DFT results

When Cu2CaGeSi [I4mm] is calculated with r²SCAN (remark: metallic, and in good metals electrons carry most of the heat), the Wiedemann–Franz estimate of κe at T = 300 K is 80 W/(m K), the bulk-to-shear modulus ratio is 1.75, the compressional wave velocity is 5.57 km/s, the transverse wave speed cT is 3.17 km/s, the average elastic wave velocity vm is 3.53 km/s, the Debye temperature is 412 K and the theoretical minimum κL is 1.0 W/(m K).

We ran r²SCAN on Tb2ReC2 [Pnma] (remark: metallic, and in good metals electrons carry most of the heat) and found that its Wiedemann–Franz estimate of κe at T = 300 K is 13 W/(m K), its bulk-to-shear modulus ratio is 1.69, its compressional wave velocity is 4.71 km/s, its transverse wave speed cT is 2.71 km/s, its average elastic wave velocity vm is 3.01 km/s, its Debye temperature is 350 K and its theoretical minimum κL is 0.86 W/(m K).

When Zn3Ag2La [P6/mmm] is calculated with r²SCAN (remark: metallic, and in good metals electrons carry most of the heat), the Wiedemann–Franz estimate of κe at T = 300 K is 30 W/(m K), the bulk-to-shear modulus ratio is 2.29, the compressional wave velocity is 4.11 km/s, the transverse wave speed cT is 2.16 km/s, the average elastic wave velocity vm is 2.41 km/s, the Debye temperature is 268 K and the theoretical minimum κL is 0.65 W/(m K).

When Y3C [R-3m] is calculated with r²SCAN (remark: metallic, and in good metals electrons carry most of the heat), the Wiedemann–Franz estimate of κe at T = 300 K is 4.9 W/(m K), the bulk-to-shear modulus ratio is 1.85, the compressional wave velocity is 4.50 km/s, the transverse wave speed cT is 2.52 km/s, the average elastic wave velocity vm is 2.81 km/s, the Debye temperature is 282 K and the theoretical minimum κL is 0.60 W/(m K).